Computed values

AuCd-type MoPt
functional: r2SCAN-L
ΔE_f: -0.30 eV per atom

tetragonal lead titanium oxide in P4mm, no. 99, on the r2SCAN structure
functional: HSE06 hybrid DFT
calculated energy band gap: 3.06 eV

magnetoplumbite-type strontium ferrite
functional: B3LYP
calculated energy band gap: 2.69 eV
measured: smallest direct gap = 1.7 eV

2-MnP4 in P-1
functional: optB88-vdW
spin moment at the Mn site: 0.00 Bohr magnetons